Task: estimate the HISS result for interstitial O atom in the vicinity of the a-SiO2/a-InGaZnO4 interface (within amorphous InGaZnO4 at 6.2 Å from interface 2, bonding changes from 1 In + 1 O + 1 Zn at charge +2 to 2 Ga + 1 In + 1 Zn at charge -2) (remark: one site in one model; the defect moves or rebonds away from this site; not converged with the cell's size; an unsure charge correction; the same calculation in HSE06 missed its lab check).
Answer: transition level above valence band of amorphous InGaZnO4 (+2/0) 1.79 eV

Q: What does hybrid DFT (HSE06) give for V_O + 2 Cl near the a-Al2O3/a-InGaZnO4 interface (d_int = 0.2 Å (in a-InGaZnO4, from interface #1)) (remark: one site in one model; this method missed its lab check)?
A: The transition level above valence band of amorphous InGaZnO4 (+2/0) is 1.53 eV.

Task: estimate the hybrid DFT (HSE06) result for interstitial O atom in the vicinity of the a-HfO2/a-InGaZnO4 interface (0.5 Å into the amorphous HfO2 from interface 1, bonded to 1 O + 1 Zn at charge +2, bonded to 1 Hf + 1 In + 1 Zn at charge -2) (remark: one site in one model; its depth differs with its charge; this method missed its lab check).
Answer: transition level above valence band of amorphous InGaZnO4 (+1/0) 1.02 eV, transition level below conduction band of amorphous InGaZnO4 (+1/0) 1.60 eV, transition level above valence band of amorphous HfO2 (+1/0) 0.75 eV and transition level below conduction band of amorphous HfO2 (+1/0) 4.81 eV